Computed values

tetragonal (P42/nmc) Hf₀.₅Zr₀.₅O₂:La with La at a cation-site fraction of 12.5% and compensating V_O at an O-site fraction of 3.12%, -2% biaxial strain relative to the polar phase's (111) plane, lowest-energy orientation for this phase, one Hf₁₄Zr₁₄La₄O₆₂ SQS cell; LDA (remark: not checked against measurements; the tetragonal cell is distorted, and is tetragonal only on average); smallest pseudocubic lattice constant: 5.097 angstrom; intermediate-length cell edge in the pseudocubic setting: 5.106 angstrom; largest pseudocubic lattice parameter: 5.107 angstrom
Er-doped monoclinic Hf₀.₅Zr₀.₅O₂ (P21/c) with Er on 6.25% of cation sites and charge-compensating vacancies on 1.56% of O sites, +2% biaxial strain relative to the polar phase's (111) plane, lowest-energy orientation for this phase, one Hf₁₅Zr₁₅Er₂O₆₃ SQS cell; r²SCAN (remark: not checked against measurements); smallest pseudocubic lattice constant: 4.996 angstrom; intermediate-length cell edge in the pseudocubic setting: 5.155 angstrom; largest pseudocubic lattice parameter: 5.335 angstrom
monoclinic HfO₂ (P21/c) alloyed with Sc and Ta at 6.25% and 6.25% of the metal sites, respectively, zero stress, one Hf₂₈Sc₂Ta₂O₆₄ special quasirandom structure (SQS); r²SCAN (remark: not checked against measurements); smallest pseudocubic lattice constant: 5.102 angstrom; intermediate-length cell edge in the pseudocubic setting: 5.170 angstrom; largest pseudocubic lattice parameter: 5.285 angstrom
HfO₂ in space group Pca2₁ (No. 29), εxx = εyy = -1% referred to the polar phase's (011) plane, this phase's own lowest-energy orientation; r²SCAN (remark: not checked against measurements); smallest pseudocubic lattice constant: 5.030 angstrom; intermediate-length cell edge in the pseudocubic setting: 5.052 angstrom; largest pseudocubic lattice parameter: 5.194 angstrom
HfO₂:Si (Pca2₁, Si on 6.25% of cation sites), +2% biaxial strain relative to the polar phase's (001) plane, lowest-energy orientation for this phase, one Hf₃₀Si₂O₆₄ SQS cell; r2SCAN+rVV10 (remark: not checked against measurements); smallest pseudocubic lattice constant: 4.936 angstrom; intermediate-length cell edge in the pseudocubic setting: 5.087 angstrom; largest pseudocubic lattice parameter: 5.376 angstrom
P21/c polymorph of ZrO₂ with an overall cation-site Y occupancy of 12.5%, a compensating O-site vacancy fraction of 3.12% and the dopants ordered to fill contiguous cation planes one at a time, perpendicular to the polar polymorph's c axis, fully relaxed Zr₂₈Y₄O₆₂ supercell; r2SCAN+rVV10; smallest pseudocubic lattice constant: 5.180 angstrom; intermediate-length cell edge in the pseudocubic setting: 5.239 angstrom; largest pseudocubic lattice parameter: 5.337 angstrom
tetragonal (P42/nmc) HfO₂:Fe with Fe at a cation-site fraction of 18.8% and compensating V_O at an O-site fraction of 4.69%, zero stress, one Hf₂₆Fe₆O₆₁ special quasirandom structure (SQS); r2SCAN+rVV10 (remark: not checked against measurements; the tetragonal cell is distorted, and is tetragonal only on average); smallest pseudocubic lattice constant: 5.023 angstrom; intermediate-length cell edge in the pseudocubic setting: 5.054 angstrom; largest pseudocubic lattice parameter: 5.112 angstrom
Sc-doped monoclinic HfO₂ (P21/c) with Sc on 6.25% of cation sites and charge-compensating vacancies on 1.56% of O sites, +2% biaxial strain relative to the polar phase's (001) plane, lowest-energy orientation for this phase, one Hf₃₀Sc₂O₆₃ SQS cell; r²SCAN (remark: not checked against measurements); smallest pseudocubic lattice constant: 5.130 angstrom; intermediate-length cell edge in the pseudocubic setting: 5.131 angstrom; largest pseudocubic lattice parameter: 5.345 angstrom
m-phase Hf₀.₂₅Zr₀.₇₅O₂ (P21/c) with a cerium content of 6.25% of all cations, zero stress, one Zr₂₃Hf₇Ce₂O₆₄ special quasirandom structure (SQS); HSE06 (remark: not checked against measurements); smallest pseudocubic lattice constant: 5.172 angstrom; intermediate-length cell edge in the pseudocubic setting: 5.207 angstrom; largest pseudocubic lattice parameter: 5.347 angstrom
niobium- and nitrogen-doped HfO₂ in the nonpolar Pbcn o-phase (3.12% of cation sites and 1.56% of anion sites, respectively), zero stress, one Hf₃₁NbO₆₃N special quasirandom structure (SQS); r²SCAN (remark: not checked against measurements); smallest pseudocubic lattice constant: 4.902 angstrom; intermediate-length cell edge in the pseudocubic setting: 5.217 angstrom; largest pseudocubic lattice parameter: 5.740 angstrom
tetragonal (P42/nmc) HfO₂:Cd with Cd at a cation-site fraction of 3.12% and compensating V_O at an O-site fraction of 1.56%, zero stress, one Hf₃₁CdO₆₃ special quasirandom structure (SQS); r²SCAN (remark: not checked against measurements; the tetragonal cell has distorted in this method); smallest pseudocubic lattice constant: 5.074 angstrom; intermediate-length cell edge in the pseudocubic setting: 5.083 angstrom; largest pseudocubic lattice parameter: 5.209 angstrom
tetragonal (P42/nmc) ZrO₂:Gd with Gd at a cation-site fraction of 12.5% and compensating V_O at an O-site fraction of 3.12%, +2% biaxial strain relative to the polar phase's (111) plane, lowest-energy orientation for this phase, one Zr₂₈Gd₄O₆₂ SQS cell; PBEsol (remark: not checked against measurements; the tetragonal cell is distorted, and is tetragonal only on average); smallest pseudocubic lattice constant: 5.164 angstrom; intermediate-length cell edge in the pseudocubic setting: 5.175 angstrom; largest pseudocubic lattice parameter: 5.210 angstrom